Calculations on a (010)-oriented MoNbTaP3 surface (Cm) (t_film = 9.8 Å) with vdW-DF3-opt2 yield a density of states within about 0.2 eV of the Fermi energy of 0.633 states/eV per atom.
With HISS, we obtain for a (101)-oriented Pt2Co3Fe5 surface (P4/mmm) (t_film = 10.8 Å) a density of states within about 0.2 eV of the Fermi energy of 0.206 states/eV per atom, a spin polarization around the Fermi energy of -2.15 % and a largest on-site spin moment of 3.501 μ_B.
Calculations on Cu4Ni (I4/m) with LDA yield a density of states within about 0.2 eV of the Fermi energy of 0.419 states/eV per atom.
Calculations on the (001) surface of Li2AuSn2 (I41/amd) (9.8 Å film) with GGA-PBEsol (remark: doubtful) yield a density of states within about 0.2 eV of the Fermi energy of 0.468 states/eV per atom.
With HSE, we obtain for the (110) surface of InSn2Se4 (I-42d) (10.4 Å film) a density of states within about 0.2 eV of the Fermi energy of 0.307 states/eV per atom.
Calculations on the (101) surface of Ta4MnSi (P4/mcc) (7.8 Å film) with TASK yield a density of states within about 0.2 eV of the Fermi energy of 0.697 states/eV per atom.
With HSE, we obtain for Zn5ScMg4 (P4/mmm) (remark: doubtful) a density of states within about 0.2 eV of the Fermi energy of 0.304 states/eV per atom.
With rVV10, we obtain for a nanosheet of TaHf2Se6 (C2/m) (N = 2 layers) a density of states within about 0.2 eV of the Fermi energy of 0.341 states/eV per atom.
With GGA-PBEsol, we obtain for a (100)-oriented TiPrGe surface (P4/nmm) (t_film = 8.0 Å) (remark: doubtful) a density of states within about 0.2 eV of the Fermi energy of 2.588 states/eV per atom.
Calculations on AlCoTi (I4mm) with LDA yield a density of states within about 0.2 eV of the Fermi energy of 0.966 states/eV per atom and an average electron speed at the Fermi level of 2.296 10⁵ m/s.
With HSE, we obtain for a (11-20)-oriented ZnCo2ScGe2 surface (P-3m1) (t_film = 4.0 Å) a density of states within about 0.2 eV of the Fermi energy of 0.487 states/eV per atom.
Calculations on the (110) surface of MnCo3Al4 (P4/mmm) (8.0 Å film) with GGA-PBEsol yield a density of states within about 0.2 eV of the Fermi energy of 0.672 states/eV per atom, a spin polarization around the Fermi energy of -11.26 % and a largest on-site spin moment of 2.814 μ_B.
Calculations on a (100)-oriented Pt5Rh2Mo2 surface (C2/m) (t_film = 8.2 Å) with r2SCAN+SOC yield a density of states within about 0.2 eV of the Fermi energy of 0.910 states/eV per atom.
With vdW-DF3-opt1, we obtain for a (11-20)-oriented NiRu2Mo3 surface (P-6m2) (t_film = 8.2 Å) a density of states within about 0.2 eV of the Fermi energy of 1.096 states/eV per atom.
Calculations on a (101)-oriented Ti4SiBi2 surface (I4/mcm) (t_film = 6.6 Å) with optB88-vdW yield a density of states within about 0.2 eV of the Fermi energy of 1.161 states/eV per atom.
Calculations on a (100)-oriented Sn2InNi2 surface (Pmmn) (t_film = 6.6 Å) with r2SCAN+rVV10 yield a density of states within about 0.2 eV of the Fermi energy of 0.490 states/eV per atom.
Calculations on InGeTe2 (R-3m) with LDA yield a density of states within about 0.2 eV of the Fermi energy of 0.426 states/eV per atom and an average electron speed at the Fermi level of 7.396 10⁵ m/s.
Calculations on PtCo2Mo (I-4m2) with HSE yield a density of states within about 0.2 eV of the Fermi energy of 0.386 states/eV per atom, a spin polarization around the Fermi energy of 15.95 % and a largest on-site spin moment of 2.126 μ_B.
Calculations on GaIrCaBa (R3m) with HSE yield a density of states within about 0.2 eV of the Fermi energy of 0.649 states/eV per atom and an average electron speed at the Fermi level of 3.401 10⁵ m/s.
Calculations on a (100)-oriented PtCo2 surface (C2/m) (t_film = 15.4 Å) with HSEsol yield a density of states within about 0.2 eV of the Fermi energy of 0.254 states/eV per atom, a spin polarization around the Fermi energy of -18.10 % and a largest on-site spin moment of 2.324 μ_B.
Calculations on ZrY2As3 (I4/mmm) with r2SCAN+D3(BJ) yield a density of states within about 0.2 eV of the Fermi energy of 0.277 states/eV per atom.
Calculations on a (100)-oriented Ti3B4 surface (Immm) (t_film = 6.0 Å) with GGA-PBEsol yield a density of states within about 0.2 eV of the Fermi energy of 0.575 states/eV per atom.
With GGA-PBEsol, we obtain for PtB (P-3m1) a density of states within about 0.2 eV of the Fermi energy of 0.090 states/eV per atom.
Calculations on a (001)-oriented Ni2SeTe2 surface (P-1) (t_film = 14.9 Å) with r²SCAN yield a density of states within about 0.2 eV of the Fermi energy of 0.657 states/eV per atom.